Computed values

Calculations on LaNiCuIn$_2$ (No. 129) with r²SCAN yield an intensity reflection coefficient at 450 nm of 48 %, an intensity reflection coefficient at 550 nm of 53 %, an intensity reflection coefficient at 633 nm of 53 % and an intensity reflection coefficient at 650 nm of 54 %. Calculations on NiRh3As2 (Ibam) with r²SCAN yield an intensity reflection coefficient at 450 nm of 49 %, an intensity reflection coefficient at 550 nm of 49 %, an intensity reflection coefficient at 633 nm of 51 % and an intensity reflection coefficient at 650 nm of 52 %. Calculations on Er$_5$Au$_2$Bi (No. 140) with r²SCAN yield an intensity reflection coefficient at 450 nm of 40 %, an intensity reflection coefficient at 550 nm of 46 %, an intensity reflection coefficient at 633 nm of 52 % and an intensity reflection coefficient at 650 nm of 53 %. With r²SCAN, we obtain for quaternary Heusler TiFeCoSn an intensity reflection coefficient at 450 nm of 54 %, an intensity reflection coefficient at 550 nm of 48 %, an intensity reflection coefficient at 633 nm of 47 % and an intensity reflection coefficient at 650 nm of 47 %. With r²SCAN, we obtain for ScHf$_5$Ir$_6$ (No. 71) an intensity reflection coefficient at 450 nm of 45 %, an intensity reflection coefficient at 550 nm of 51 %, an intensity reflection coefficient at 633 nm of 55 % and an intensity reflection coefficient at 650 nm of 55 %. With r²SCAN, we obtain for YPt$_6$Al (No. 123) an intensity reflection coefficient at 450 nm of 62 %, an intensity reflection coefficient at 550 nm of 56 %, an intensity reflection coefficient at 633 nm of 54 % and an intensity reflection coefficient at 650 nm of 54 %. With r2SCAN+rVV10, we obtain for Sr$_6$RhIr (No. 38) an intensity reflection coefficient at 450 nm of 48 %, an intensity reflection coefficient at 550 nm of 49 %, an intensity reflection coefficient at 633 nm of 51 % and an intensity reflection coefficient at 650 nm of 52 %. Calculations on Zr$_2$Zn$_{16}$Al (No. 160) with r²SCAN yield an intensity reflection coefficient at 450 nm of 57 %, an intensity reflection coefficient at 550 nm of 56 %, an intensity reflection coefficient at 633 nm of 57 % and an intensity reflection coefficient at 650 nm of 57 %. Calculations on BaSrPt (C2/m) with r2SCAN+rVV10 yield an intensity reflection coefficient at 450 nm of 23 %, an intensity reflection coefficient at 550 nm of 36 %, an intensity reflection coefficient at 633 nm of 51 % and an intensity reflection coefficient at 650 nm of 52 %. Calculations on Ta$_2$NbRu$_3$ (No. 123) with r²SCAN yield an intensity reflection coefficient at 450 nm of 55 %, an intensity reflection coefficient at 550 nm of 52 %, an intensity reflection coefficient at 633 nm of 54 % and an intensity reflection coefficient at 650 nm of 54 %. With r²SCAN, we obtain for YMg2Rh4Sn (R-3m) an intensity reflection coefficient at 450 nm of 49 %, an intensity reflection coefficient at 550 nm of 53 %, an intensity reflection coefficient at 633 nm of 51 % and an intensity reflection coefficient at 650 nm of 53 %. With r²SCAN, we obtain for Hg (No. 166) an intensity reflection coefficient at 450 nm of 64 %, an intensity reflection coefficient at 550 nm of 47 %, an intensity reflection coefficient at 633 nm of 34 % and an intensity reflection coefficient at 650 nm of 35 %. Calculations on MnCo$_2$NiGa$_4$ (No. 166) with r²SCAN yield an intensity reflection coefficient at 450 nm of 44 %, an intensity reflection coefficient at 550 nm of 45 %, an intensity reflection coefficient at 633 nm of 47 % and an intensity reflection coefficient at 650 nm of 48 %. With r²SCAN, we obtain for IrGeAs (No. 14) an intensity reflection coefficient at 450 nm of 46 %, an intensity reflection coefficient at 550 nm of 44 %, an intensity reflection coefficient at 633 nm of 43 % and an intensity reflection coefficient at 650 nm of 44 %. With r²SCAN, we obtain for Li2PuN2 (P-3m1, no. 164) an intensity reflection coefficient at 450 nm of 21 %, an intensity reflection coefficient at 550 nm of 22 %, an intensity reflection coefficient at 633 nm of 24 % and an intensity reflection coefficient at 650 nm of 24 %. Calculations on ordered Ta$_{0.5}$Nb$_{0.5}$Pd (No. 47) with r²SCAN yield an intensity reflection coefficient at 450 nm of 48 %, an intensity reflection coefficient at 550 nm of 64 %, an intensity reflection coefficient at 633 nm of 69 % and an intensity reflection coefficient at 650 nm of 69 %. With r²SCAN, we obtain for SrTaNbIr$_2$ (No. 119) an intensity reflection coefficient at 450 nm of 46 %, an intensity reflection coefficient at 550 nm of 41 %, an intensity reflection coefficient at 633 nm of 43 % and an intensity reflection coefficient at 650 nm of 43 %. With r²SCAN, we obtain for Sc2ReB6 (Pbam) an intensity reflection coefficient at 450 nm of 45 %, an intensity reflection coefficient at 550 nm of 44 %, an intensity reflection coefficient at 633 nm of 47 % and an intensity reflection coefficient at 650 nm of 47 %. With r²SCAN, we obtain for Zr$_2$W$_2$C$_3$ (No. 12) an intensity reflection coefficient at 450 nm of 47 %, an intensity reflection coefficient at 550 nm of 50 %, an intensity reflection coefficient at 633 nm of 48 % and an intensity reflection coefficient at 650 nm of 49 %. With r2SCAN+rVV10, we obtain for Sn$_5$BiSb$_4$ (No. 139) an intensity reflection coefficient at 450 nm of 87 %, an intensity reflection coefficient at 550 nm of 86 %, an intensity reflection coefficient at 633 nm of 86 % and an intensity reflection coefficient at 650 nm of 86 %. Calculations on Sr$_2$Pd$_2$Ga (No. 15) with r²SCAN yield an intensity reflection coefficient at 450 nm of 48 %, an intensity reflection coefficient at 550 nm of 60 %, an intensity reflection coefficient at 633 nm of 61 % and an intensity reflection coefficient at 650 nm of 62 %. Calculations on Ca4Ir8P7 (P21/m) with r²SCAN yield an intensity reflection coefficient at 450 nm of 43 %, an intensity reflection coefficient at 550 nm of 46 %, an intensity reflection coefficient at 633 nm of 45 % and an intensity reflection coefficient at 650 nm of 45 %. Calculations on Ca$_7$In$_3$N$_2$ (No. 65) with r²SCAN yield an intensity reflection coefficient at 450 nm of 36 %, an intensity reflection coefficient at 550 nm of 40 %, an intensity reflection coefficient at 633 nm of 33 % and an intensity reflection coefficient at 650 nm of 34 %. Calculations on Y2MgSb4 (P-4m2) with r2SCAN+rVV10 yield an intensity reflection coefficient at 450 nm of 43 %, an intensity reflection coefficient at 550 nm of 41 %, an intensity reflection coefficient at 633 nm of 41 % and an intensity reflection coefficient at 650 nm of 40 %.